formula	symmetry	functional	DOS within ~0.2 eV of EF [states/eV per atom]
IrMn4Ta5	P4/mmm	HSE06 hybrid DFT	0.380
GaPdPt2Sc4	R-3m	DFT (PBEsol)	0.612